Computed values

With DFT-PBEsol, we obtain for Y-substituted wurtzite Al0.67Sc0.33N (8.33% cation-site substitution) ((0001) film at 0% biaxial strain, one quasi-random Al28Sc16Y4N48 cell) (remark: the same calculation in r2SCAN+rVV10 missed its lab check) an ion-clamped dielectric constant perpendicular to c of 5.68 and an ε∞,∥ of 5.95.
Calculations on a Ga atom (with a share of the trapped electrons; neighbours O at 1.88, 1.90 and 1.91 Å; nearest metal In at 2.66 Å; 3.06 Å from the defect) at interstitial H (charge -1; as a hydroxyl; nearest metals Ga at 2.4 Å, Zn at 2.5 Å, Zn at 2.9 Å, Zn at 2.9 Å and Ga at 3.1 Å) in amorphous InGaZnO4 generated with a cooling rate of 3 K/ps with HSE06 on r2SCAN geometries (remark: such values missed their lab check; a learned potential made the glass; metals trap two of the electrons, and in HSE06 such forms are almost never as stable as charge +1) yield a quadrupole interaction constant C_Q of the ⁷¹Ga nucleus of 29.2 MHz and a quadrupolar asymmetry parameter ηQ of 0.07.
With ωB97M-V/SMD//B3LYP-D4, we obtain for aqueous SiH2(OH)-SiH2F (before any attack on the bond shown by the dash) a Wiberg bond index of the Si–Si bond to the leaving group of 0.95, an IAO partial charge of the central Si of 0.85 e, an IAO atomic charge on the departing Si atom of 0.91 e, a HOMO level of -10.181 eV and a LUMO energy (may be a diffuse state) of 0.688 eV.
Calculations on an oxygen-site vacancy in HfZrO4 (hafnium zirconium oxide) [Pc, monoclinic] (an ordered alloy, in its lowest form at each charge) with DD-r2SCAN (remark: its two charges lie on unlike sites or axes; not checked against measurements) yield a (+2/+1) level relative to the valence band maximum of 4.04 eV, a linear pressure coefficient of ε(+2/+1) − E_VBM of -13 meV/GPa and a ∂(E_CBM − ε(+2/+1))/∂P of 26 meV/GPa.
With DFT-PBEsol, we obtain for HfSiSe [P4/nmm, tetragonal] (r2SCAN structure) a Sharvin conductance per unit area through the (001) plane of 0.0825 ×10¹⁵ S/m², a Sharvin conductance per unit area through the (100) plane of 0.302 ×10¹⁵ S/m², a Sharvin conductance per unit area through the (110) plane of 0.274 ×10¹⁵ S/m², a Sharvin conductance per unit area through the (101) plane of 0.286 ×10¹⁵ S/m² and a Sharvin conductance per unit area through the (111) plane of 0.267 ×10¹⁵ S/m².
Calculations on the surface reaction SiH3N(C(CH3)(NCH3))(CH3)(ads) → Me-amd(ads) + SiH3(ads) on δ-Ni2Si(100) (Ni termination, b < a < c) (Me-amd: N,N'-dimethylacetamidinate) with rev-vdW-DF2 (remark: not checked against measurements) yield a ΔEr (each adsorbed species calculated separately) of -0.40 eV.
With rev-vdW-DF2//r2SCAN+rVV10, we obtain for the etch reaction Cu(s) + 2 HCl(g) + 2 NH3(g) → CuCl2(NH3)2(g) + H2(g) of bulk Cu [Fm-3m] (remark: only r2SCAN+rVV10 has a lab check's verdict) an overall reaction energy, normalized per atom removed of -0.63 eV.
Calculations on a regular Si-Si bond near the interface of SiO2 on Si0.5Ge0.5(001) strained to Si (1.6 Å into the Si0.5Ge0.5 from interface 1, total charge 0, reaction: among the atoms of Si-Si + H2O, a step that breaks Si-Si and O-H and forms Si-O, Si-H and Si-O) with HISS (remark: one path at one site in one model; a more direct path may be much lower; not checked against measurements) yield an apparent activation energy relative to the separated neutral site and gas-phase H2O of 2.65 eV.
Calculations on the reaction N2* → 2 N* on Ni/Si-terminated NiSi(111) with r2SCAN+rVV10//rev-vdW-DF2 (remark: the same calculation in rev-vdW-DF2 missed its lab check) yield an activation energy (Ea) relative to the adsorbed reactant state of 1.10 eV and a transition-state level on the energy profile, with the gas-phase reactant as zero of 0.69 eV.
With r2SCAN+rVV10//rev-vdW-DF2, we obtain for CH2CHCCH adsorbed on the Al/Co-terminated CoAl(110) surface (remark: the same calculation in rev-vdW-DF2 missed its lab check; the slab's lower magnetic state isn't used) an adsorption energy, with more negative values meaning stronger binding of -3.69 eV and a formation energy referenced to gas-phase CH4 and H2 of 3.94 eV.
Calculations on the reaction B2H6 → H* + B2H5* (dissociative adsorption) on Ru(0001) clean surface (1.01 nm² cell) with RPBE//r2SCAN+rVV10 (remark: not checked against measurements; other bonds change too) yield a reaction energy relative to the separated reactants of -2.12 eV.
Calculations on the reaction Rh(CO)* → Rh* + CO* on Si-terminated MnP-type RhSi(011) (axes b < a < c) with r2SCAN+rVV10//rev-vdW-DF2 (remark: this method puts whole depositions too far uphill) yield a ΔEr (each adsorbed species calculated separately) of 0.98 eV.